Simulation summary

According to HSE06 hybrid DFT, a germanium dangling bond back-bonded to three oxygen atoms near the interface of GeO2 with Ge(001) (3.7 Å into the amorphous GeO2 from interface 2, total charge 0, reaction: Ge• + H2 → Ge-H + H) (remark: one path at one site in one model; not checked against measurements) has an IS energy referenced to the separated reactants, neutral dangling bond and gas-phase H2 of -0.01 eV, an energy at the top of the minimum-energy path relative to the unreacted neutral dangling bond and isolated H2 of 1.20 eV, an energy of the final state with respect to the neutral dangling bond plus free H2 of 0.99 eV and a ΔE of reaction, isolated reactants to isolated products of 0.98 eV.

According to RPBE, a Si dangling bond (backed by two Si and one Ge, a centre of the Pb family) near the interface of SiO2 on Si0.5Ge0.5(001) strained to Si (0.9 Å into the Si0.5Ge0.5 from interface 1, total charge 0, reaction: Si• + H2 → Si-H + H) (remark: one path at one site in one model; the released atom ends up bonded, not free; the reactants have a lower arrangement; the same calculation in HSE06 missed its lab check) has an IS energy referenced to the separated reactants, neutral dangling bond and gas-phase H2 of 0.37 eV.